1. non-crystalline In–Ga–Zn oxide with [In]:[Ga]:[Zn] = 1:3:6, Ga atom (neighbours O at 1.79, 1.81, 1.86 and 1.92 Å; nearest metal Zn at 2.86 Å; 4.04 Å from the defect) at an O vacancy (charge +1; the missing O was bonded to 1 Ga and 3 Zn; nearest metals Ga at 1.8 Å, Zn at 1.9 Å, Zn at 2.1 Å, Zn at 2.6 Å and Zn at 3.3 Å): DFT-r2SCAN (remark: not checked against measurements; a learned potential made the glass; this method's Ga and In couplings were 30 to 70% too small in two measured radicals; the isotropic part lacks core polarization; this form is never the stable one in HSE06) ⁶⁹Ga isotropic HFC constant 28.6 MHz, principal ⁶⁹Ga hyperfine coupling constant of smallest magnitude 27.0 MHz, principal ⁶⁹Ga hyperfine coupling constant of intermediate magnitude 27.2 MHz, ⁶⁹Ga hyperfine tensor eigenvalue of greatest magnitude 31.6 MHz
2. In-Ga-O in the amorphous phase (In:Ga at. ratio 1:5), Ga atom (neighbours O at 1.84, 1.86, 1.86 and 1.90 Å; nearest metal Ga at 3.04 Å; 5.3 Å from the defect) at an O vacancy holding one H (charge 0; as H on metal; the missing O was bonded to 3 Ga; nearest metals Ga at 1.8 Å, Ga at 1.8 Å, Ga at 2.4 Å, Ga at 3.4 Å and Ga at 3.5 Å): DFT-r2SCAN (remark: not checked against measurements; a learned potential made the glass; this method's Ga and In couplings were 30 to 70% too small in two measured radicals; the isotropic part lacks core polarization; this form is never the stable one in HSE06) ⁶⁹Ga isotropic HFC constant 100 MHz, principal ⁶⁹Ga hyperfine coupling constant of smallest magnitude 96.0 MHz, principal ⁶⁹Ga hyperfine coupling constant of intermediate magnitude 97.0 MHz, ⁶⁹Ga hyperfine tensor eigenvalue of greatest magnitude 108 MHz
3. Ga-Zn-O in the amorphous phase (Ga:Zn at. ratio 2:1), Ga atom (neighbours O at 1.83, 1.88, 2.03 and 2.03 Å; H at 1.72 Å; nearest metal Ga at 2.84 Å; 1.72 Å from the defect) at an O vacancy holding one H (charge 0; as H on metal; the missing O was bonded to 3 Ga; nearest metals Ga at 1.7 Å, Ga at 1.9 Å, Ga at 2.2 Å, Zn at 3.1 Å and Ga at 3.1 Å): DFT-r2SCAN (remark: not checked against measurements; a learned potential made the glass; this method's Ga and In couplings were 30 to 70% too small in two measured radicals; the isotropic part lacks core polarization; this form is never the stable one in HSE06) ⁶⁹Ga isotropic HFC constant 444 MHz, principal ⁶⁹Ga hyperfine coupling constant of smallest magnitude 418 MHz, principal ⁶⁹Ga hyperfine coupling constant of intermediate magnitude 418 MHz, ⁶⁹Ga hyperfine tensor eigenvalue of greatest magnitude 494 MHz
4. Ga-Zn-O in the amorphous phase (Ga:Zn at. ratio 1:1), Ga atom (neighbours O at 1.81, 1.86, 1.87 and 1.91 Å; nearest metal Ga at 3.05 Å; 4.68 Å from the defect) at an O vacancy (charge +1; the missing O was bonded to 1 Ga and 3 Zn; nearest metals Ga at 1.8 Å, Zn at 2.1 Å, Zn at 2.7 Å, Ga at 2.8 Å and Zn at 3.1 Å): DFT-r2SCAN (remark: not checked against measurements; a learned potential made the glass; this method's Ga and In couplings were 30 to 70% too small in two measured radicals; the isotropic part lacks core polarization; this form is never the stable one in HSE06) ⁶⁹Ga isotropic HFC constant 51.8 MHz, principal ⁶⁹Ga hyperfine coupling constant of smallest magnitude 49.3 MHz, principal ⁶⁹Ga hyperfine coupling constant of intermediate magnitude 50.0 MHz, ⁶⁹Ga hyperfine tensor eigenvalue of greatest magnitude 56.1 MHz
5. non-crystalline In–Ga–Zn oxide with [In]:[Ga]:[Zn] = 1:4:1, Ga atom (neighbours O at 1.84, 1.86, 1.86 and 1.87 Å; nearest metal Ga at 3.06 Å; 4.41 Å from the defect) at an O vacancy (charge +1; the missing O was bonded to 1 In and 2 Ga; nearest metals In at 1.6 Å, Ga at 2.6 Å, Ga at 3.1 Å, Zn at 3.3 Å and Ga at 3.4 Å): DFT-r2SCAN (remark: not checked against measurements; a learned potential made the glass; this method's Ga and In couplings were 30 to 70% too small in two measured radicals; the isotropic part lacks core polarization; this form is never the stable one in HSE06) ⁶⁹Ga isotropic HFC constant 49.7 MHz, principal ⁶⁹Ga hyperfine coupling constant of smallest magnitude 48.1 MHz, principal ⁶⁹Ga hyperfine coupling constant of intermediate magnitude 48.4 MHz, ⁶⁹Ga hyperfine tensor eigenvalue of greatest magnitude 52.5 MHz
6. non-crystalline In–Ga–Zn oxide with [In]:[Ga]:[Zn] = 1:1:2, Ga atom (neighbours O at 1.81, 1.85, 1.88 and 1.94 Å; nearest metal Zn at 2.82 Å; 2.52 Å from the defect) at interstitial H (charge 0; as H on metal; nearest metals Zn at 1.8 Å, Zn at 1.8 Å, Ga at 2.5 Å, Zn at 2.9 Å and Zn at 3.0 Å): LAK on r2SCAN geometries (remark: a learned potential made the glass; the structure isn't a minimum in HSE06; the isotropic part lacks core polarization; this form is never the stable one in HSE06) ⁶⁹Ga isotropic HFC constant -45.2 MHz, principal ⁶⁹Ga hyperfine coupling constant of smallest magnitude -43.4 MHz, principal ⁶⁹Ga hyperfine coupling constant of intermediate magnitude -44.5 MHz, ⁶⁹Ga hyperfine tensor eigenvalue of greatest magnitude -47.6 MHz
7. non-crystalline Ga₂O₃, Ga atom (neighbours O at 1.78, 1.88 and 1.93 Å; nearest metal Ga at 2.97 Å; 1.7 Å from the defect) with the most spin in its sphere at an O vacancy (charge +1; the missing O was bonded to 4 Ga; nearest metals Ga at 1.7 Å, Ga at 2.1 Å, Ga at 2.2 Å, Ga at 2.3 Å and Ga at 3.3 Å): DFT-r2SCAN (remark: not checked against measurements; a learned potential made the glass; this method's Ga and In couplings were 30 to 70% too small in two measured radicals; the isotropic part lacks core polarization; this form is never the stable one in HSE06) ⁶⁹Ga isotropic HFC constant 2652 MHz, principal ⁶⁹Ga hyperfine coupling constant of smallest magnitude 2573 MHz, principal ⁶⁹Ga hyperfine coupling constant of intermediate magnitude 2575 MHz, ⁶⁹Ga hyperfine tensor eigenvalue of greatest magnitude 2807 MHz
8. a-InGaZnO₄ at a low density of 5.53 g/cm³, Ga atom (neighbours O at 1.85, 1.87, 1.87 and 1.88 Å; nearest metal In at 2.93 Å; 3.9 Å from the defect) at an O vacancy holding two H (charge +1; as two H on metals; the missing O was bonded to 1 Ga and 2 Zn; nearest metals Zn at 1.8 Å, Ga at 2.2 Å, Zn at 2.5 Å, Zn at 3.3 Å and Ga at 3.7 Å): DFT-r2SCAN (remark: a learned potential made the glass; the structure isn't a minimum in HSE06; this method's Ga and In couplings were 30 to 70% too small in two measured radicals; the isotropic part lacks core polarization; this form is never the stable one in HSE06) ⁶⁹Ga isotropic HFC constant -27.1 MHz, principal ⁶⁹Ga hyperfine coupling constant of smallest magnitude -25.8 MHz, principal ⁶⁹Ga hyperfine coupling constant of intermediate magnitude -27.5 MHz, ⁶⁹Ga hyperfine tensor eigenvalue of greatest magnitude -28.1 MHz
9. amorphous In-Ga-Zn oxide (In:Ga:Zn = 1:1:4), Ga atom (neighbours O at 1.83, 1.85, 1.85 and 1.87 Å; nearest metal In at 2.86 Å; 3.19 Å from the defect) at interstitial H (charge 0; as H on metal; nearest metals Zn at 1.7 Å, Zn at 1.8 Å, Ga at 3.1 Å, Ga at 3.2 Å and Zn at 3.7 Å): LAK on r2SCAN geometries (remark: a learned potential made the glass; the structure isn't a minimum in HSE06; the isotropic part lacks core polarization; this form is never the stable one in HSE06) ⁶⁹Ga isotropic HFC constant -49.9 MHz, principal ⁶⁹Ga hyperfine coupling constant of smallest magnitude -47.3 MHz, principal ⁶⁹Ga hyperfine coupling constant of intermediate magnitude -50.8 MHz, ⁶⁹Ga hyperfine tensor eigenvalue of greatest magnitude -51.7 MHz
10. Ga-Zn-O in the amorphous phase (Ga:Zn at. ratio 1:5), Ga atom (neighbours O at 1.81, 1.85 and 1.91 Å; nearest metal Zn at 2.76 Å; 1.59 Å from the defect) with the most spin in its sphere at an O vacancy (charge +1; the missing O was bonded to 2 Ga and 1 Zn; nearest metals Ga at 1.6 Å, Zn at 1.8 Å, Ga at 2.1 Å, Zn at 3.4 Å and Zn at 3.4 Å): DFT-r2SCAN (remark: not checked against measurements; a learned potential made the glass; this method's Ga and In couplings were 30 to 70% too small in two measured radicals; the isotropic part lacks core polarization; this form is never the stable one in HSE06) ⁶⁹Ga isotropic HFC constant 1626 MHz, principal ⁶⁹Ga hyperfine coupling constant of smallest magnitude 1555 MHz, principal ⁶⁹Ga hyperfine coupling constant of intermediate magnitude 1558 MHz, ⁶⁹Ga hyperfine tensor eigenvalue of greatest magnitude 1766 MHz
11. Ga-Zn-O in the amorphous phase (Ga:Zn at. ratio 5:1), Ga atom (neighbours O at 1.82, 1.91 and 1.96 Å; nearest metal Ga at 3.10 Å; 2.02 Å from the defect) with the most spin in its sphere at an O vacancy holding one H (charge 0; as H on metal; the missing O was bonded to 3 Ga; nearest metals Ga at 1.8 Å, Ga at 2.0 Å, Ga at 2.1 Å, Ga at 3.2 Å and Ga at 3.4 Å): HSE06 on r2SCAN geometries (remark: not checked against measurements; a learned potential made the glass; it may ionize in a larger cell; this method's Ga and In couplings were 30 to 70% too small in two measured radicals; the isotropic part lacks core polarization; this form is never the stable one in HSE06) ⁶⁹Ga isotropic HFC constant 4748 MHz, principal ⁶⁹Ga hyperfine coupling constant of smallest magnitude 4677 MHz, principal ⁶⁹Ga hyperfine coupling constant of intermediate magnitude 4678 MHz, ⁶⁹Ga hyperfine tensor eigenvalue of greatest magnitude 4888 MHz
12. non-crystalline In–Ga–Zn oxide with [In]:[Ga]:[Zn] = 2:1:1, Ga atom (neighbours O at 1.85, 1.89, 2.01 and 2.16 Å; nearest metal In at 3.00 Å; 1.78 Å from the defect) with the most spin in its sphere at an O vacancy (charge +1; the missing O was bonded to 1 In, 1 Ga and 1 Zn; nearest metals Ga at 1.8 Å, In at 2.3 Å, Zn at 2.6 Å, Ga at 3.4 Å and Zn at 3.5 Å): DFT-r2SCAN (remark: not checked against measurements; a learned potential made the glass; it may ionize in a larger cell; this method's Ga and In couplings were 30 to 70% too small in two measured radicals; the isotropic part lacks core polarization; this form is never the stable one in HSE06) ⁶⁹Ga isotropic HFC constant 1801 MHz, principal ⁶⁹Ga hyperfine coupling constant of smallest magnitude 1747 MHz, principal ⁶⁹Ga hyperfine coupling constant of intermediate magnitude 1750 MHz, ⁶⁹Ga hyperfine tensor eigenvalue of greatest magnitude 1904 MHz
13. amorphous In-Ga-Zn oxide (In:Ga:Zn = 1:2:1), Ga atom (neighbours O at 1.82, 1.89, 1.90 and 1.92 Å; nearest metal Zn at 3.03 Å; 4.65 Å from the defect) at an O vacancy (charge +1; the missing O was bonded to 2 Ga and 1 Zn; nearest metals Ga at 1.6 Å, Zn at 2.6 Å, Ga at 2.7 Å, Ga at 2.9 Å and Ga at 3.1 Å): HSE06 on r2SCAN geometries (remark: not checked against measurements; a learned potential made the glass; this method's Ga and In couplings were 30 to 70% too small in two measured radicals; the isotropic part lacks core polarization; this form is never the stable one in HSE06) ⁶⁹Ga isotropic HFC constant 91.0 MHz, principal ⁶⁹Ga hyperfine coupling constant of smallest magnitude 87.0 MHz, principal ⁶⁹Ga hyperfine coupling constant of intermediate magnitude 88.0 MHz, ⁶⁹Ga hyperfine tensor eigenvalue of greatest magnitude 98.0 MHz
14. non-crystalline In–Ga–Zn oxide with [In]:[Ga]:[Zn] = 1:3:2, Ga atom (neighbours O at 1.83, 1.84, 1.85 and 1.89 Å; nearest metal Ga at 3.12 Å; 6.7 Å from the defect) at an O vacancy holding one H (charge 0; as H on metal; the missing O was bonded to 1 In, 1 Ga and 2 Zn; nearest metals Ga at 1.6 Å, Zn at 1.9 Å, In at 2.6 Å, Zn at 2.6 Å and Zn at 3.6 Å): DFT-r2SCAN (remark: not checked against measurements; a learned potential made the glass; it may ionize in a larger cell; this method's Ga and In couplings were 30 to 70% too small in two measured radicals; the isotropic part lacks core polarization; this form is never the stable one in HSE06) ⁶⁹Ga isotropic HFC constant 59.2 MHz, principal ⁶⁹Ga hyperfine coupling constant of smallest magnitude 57.8 MHz, principal ⁶⁹Ga hyperfine coupling constant of intermediate magnitude 58.0 MHz, ⁶⁹Ga hyperfine tensor eigenvalue of greatest magnitude 61.8 MHz
15. non-crystalline In–Ga–Zn oxide with [In]:[Ga]:[Zn] = 2:3:1, Ga atom (neighbours O at 1.84, 1.86 and 1.92 Å; nearest metal In at 2.90 Å; 1.9 Å from the defect) with the most spin in its sphere at an O vacancy holding one H (charge 0; as H on metal; the missing O was bonded to 1 In and 2 Ga; nearest metals In at 1.8 Å, Ga at 1.9 Å, Ga at 2.4 Å, Zn at 2.8 Å and In at 3.0 Å): DFT-r2SCAN (remark: not checked against measurements; a learned potential made the glass; this method's Ga and In couplings were 30 to 70% too small in two measured radicals; the isotropic part lacks core polarization; this form is never the stable one in HSE06) ⁶⁹Ga isotropic HFC constant 1605 MHz, principal ⁶⁹Ga hyperfine coupling constant of smallest magnitude 1549 MHz, principal ⁶⁹Ga hyperfine coupling constant of intermediate magnitude 1553 MHz, ⁶⁹Ga hyperfine tensor eigenvalue of greatest magnitude 1712 MHz
16. non-crystalline In–Ga–Zn oxide with [In]:[Ga]:[Zn] = 3:2:1, Ga atom (neighbours O at 1.82, 1.87 and 1.94 Å; nearest metal Zn at 2.80 Å; 2.2 Å from the defect) with the most spin in its sphere at an O vacancy (charge +1; the missing O was bonded to 1 In and 2 Ga; nearest metals In at 2.1 Å, Ga at 2.2 Å, Ga at 2.4 Å, Ga at 3.2 Å and In at 3.8 Å): HSE06 on r2SCAN geometries (remark: not checked against measurements; a learned potential made the glass; this method's Ga and In couplings were 30 to 70% too small in two measured radicals; the isotropic part lacks core polarization; this form is never the stable one in HSE06) ⁶⁹Ga isotropic HFC constant 3248 MHz, principal ⁶⁹Ga hyperfine coupling constant of smallest magnitude 3167 MHz, principal ⁶⁹Ga hyperfine coupling constant of intermediate magnitude 3168 MHz, ⁶⁹Ga hyperfine tensor eigenvalue of greatest magnitude 3409 MHz
17. In-Ga-O in the amorphous phase (In:Ga at. ratio 1:2), Ga atom (neighbours O at 1.84, 1.94, 1.95 and 1.97 Å; nearest metal Ga at 2.68 Å; 1.86 Å from the defect) at an O vacancy (charge +1; the missing O was bonded to 3 Ga; nearest metals Ga at 1.6 Å, Ga at 1.9 Å, Ga at 2.2 Å, In at 3.2 Å and Ga at 3.7 Å): DFT-r2SCAN (remark: not checked against measurements; a learned potential made the glass; this method's Ga and In couplings were 30 to 70% too small in two measured radicals; the isotropic part lacks core polarization; this form is never the stable one in HSE06) ⁶⁹Ga isotropic HFC constant 705 MHz, principal ⁶⁹Ga hyperfine coupling constant of smallest magnitude 667 MHz, principal ⁶⁹Ga hyperfine coupling constant of intermediate magnitude 668 MHz, ⁶⁹Ga hyperfine tensor eigenvalue of greatest magnitude 779 MHz
18. Ga-Zn-O in the amorphous phase (Ga:Zn at. ratio 1:2), Ga atom (neighbours O at 1.84, 1.84, 1.84 and 1.90 Å; nearest metal Zn at 2.99 Å; 3.62 Å from the defect) at an O vacancy holding one H (charge 0; as H on metal; the missing O was bonded to 3 Ga; nearest metals Ga at 1.7 Å, Ga at 1.9 Å, Ga at 2.1 Å, Zn at 2.6 Å and Zn at 3.4 Å): HSE06 on r2SCAN geometries (remark: not checked against measurements; a learned potential made the glass; it may ionize in a larger cell; this method's Ga and In couplings were 30 to 70% too small in two measured radicals; the isotropic part lacks core polarization; this form is never the stable one in HSE06) ⁶⁹Ga isotropic HFC constant 68.3 MHz, principal ⁶⁹Ga hyperfine coupling constant of smallest magnitude 65.6 MHz, principal ⁶⁹Ga hyperfine coupling constant of intermediate magnitude 65.8 MHz, ⁶⁹Ga hyperfine tensor eigenvalue of greatest magnitude 73.5 MHz